{"compound": "cubic Ba2Cl3F", "space_group": "Pn-3m", "method": "DFT-PBEsol", "remark": "doubtful: the cell and its end members may not have kept one structure", "energy of mixing from BaF2 and BaCl2 in the Fm-3m structure [meV/atom]": 121.4}
{"compound": "cubic Ba2ClF3", "space_group": "Pn-3m", "method": "DFT (LDA)", "remark": "doubtful: the cell and its end members may not have kept one structure", "energy of mixing from BaF2 and BaCl2 in the Fm-3m structure [meV/atom]": 194.8}